DFT results

formula & symmetry & system & method & remark & surface energy per unit area [J m-2] \\
\hline
TaSb & P-6m2 & (10-10) surface & r2SCAN+rVV10 & - & 0.7 \\
Ag11Sb & Cmcm & (310) surface & r²SCAN & - & 0.8 \\
hexagonal Al3ScC3(0001) slab & P63/mmc & - & r²SCAN & may be polar & 1.9 \\
Mg2SiO4 & Fd-3m & (100) surface & r²SCAN & - & 1.6 \\
β-Th(211) slab & - & - & r²SCAN & - & 1.1 \\
orthorhombic GaIrBa2(100) slab & Pnma & same orientation, cut at a different position & r²SCAN & - & 0.3 \\
antiperovskite SnSr3O(110) slab & Pm-3m & same orientation, cut at a different position & PBE & - & 1.0 \\
cubic perovskite NiCaH3(110) slab & - & without spin polarization & r2SCAN+rVV10 & - & 1.1 \\
cubic Laves phase Pt2La(100) slab & - & - & PBE & - & 1.2 \\
Chevrel-phase Mo6TlSe8(01-12) slab & - & - & r²SCAN & - & 0.3 \\
LaPdGe & I41md & (110) surface & r²SCAN & - & 1.1 \\
tetragonal Hf2Sb3Te(100) slab & P4/nmm & - & r2SCAN+rVV10 & - & 0.7 \\
cubic BeAu(221) slab & Pm-3m & - & r²SCAN & - & 1.1 \\
orthorhombic FeTe2(100) slab & - & without spin polarization & r2SCAN+rVV10 & - & 1.5 \\
PbTi2SnO6 & P1 & (010) surface & r2SCAN+rVV10 & - & 0.5 \\
CoIrCl6 & C2/c & (15-1) surface, no spin & r2SCAN+rVV10 & - & 0.9 \\
RbYS2 & P-3m1 & (10-13) surface & r2SCAN+rVV10 & - & 0.6 \\
YRu & Pm-3m & (211) surface & PBE & - & 1.6 \\
tetragonal BaNH(110) slab & I4mm & - & r2SCAN+rVV10 & - & 0.4 \\
tetragonal Pa4La(001) slab & P4/nmm & - & r²SCAN & - & 0.6 \\
orthorhombic SnAlLiO4(001) slab & Imma & - & r²SCAN & - & 1.2 \\
cubic Re2VTi(331) slab & Fm-3m & - & r2SCAN+rVV10 & - & 3.9 \\
hexagonal Sn5Au4Cs(0001) slab & P-6m2 & same orientation, cut at a different position & PBE & - & 0.4 \\
tetragonal Ni2CsAs2(001) slab & I4/mmm & alternative termination, non-spin-polarized & r²SCAN & - & 0.6 \\